Simulation summary

Q: What does r2SCAN give for the (111) surface of L12 Ni3Sn [Pm-3m] (no spin)?
A: The surface energy γ is 1.57 J m⁻².

Task: estimate the r2SCAN result for the (131) surface plane of Ni2As [#36] (spin polarisation off) (remark: perhaps lowered by a distortion).
Answer: surface energy γ 1.25 J m⁻²

Q: What does r2SCAN give for the (21-30) surface plane of TmFe3Si2 [#191]?
A: The surface energy γ is 2.27 J m⁻².

Q: What does r2SCAN give for the (110) surface plane of LuRu [#221]?
A: The surface energy γ is 1.88 J m⁻².

Task: estimate the r2SCAN+rVV10 result for the (114) surface plane of ZnSnBi2 [#122].
Answer: surface energy γ 0.58 J m⁻²

Q: What does r2SCAN give for the (130) surface plane of Ta3GaN [#63]?
A: The surface energy γ is 1.72 J m⁻².

Q: What does PBEsol give for the (110) surface of PrAu2In [Fm-3m]?
A: The surface energy γ is 1.01 J m⁻².

Q: What does r2SCAN give for the (100) surface plane of Sc3MgO [#221]?
A: The surface energy γ is 1.26 J m⁻².